DFT results

## BiLi$_3$Se$_4$ (I-42m, No. 121)
PET-OMat-S (machine-learned potential) results
remark: without LO-TO splitting
highest-frequency Γ mode without LO–TO splitting: 336 cm⁻¹

## PtCo$_4$Ir$_2$GeSi$_4$ (I4mm, No. 107)
MACE-MPA-0 (machine-learned potential) results
remark: without LO-TO splitting
highest-frequency Γ mode without LO–TO splitting: 379 cm⁻¹

## Pt$_3$Ti$_2$ (Cmcm, No. 63)
MEAM (force field) results
remark: without LO-TO splitting
highest-frequency Γ mode without LO–TO splitting: 303 cm⁻¹

## C28H20F4N6 (P21/m)
optPBE-vdW results
remark: doubtful: the cell isn't fully relaxed; without LO-TO splitting
highest-frequency Γ mode without LO–TO splitting: 3425 cm⁻¹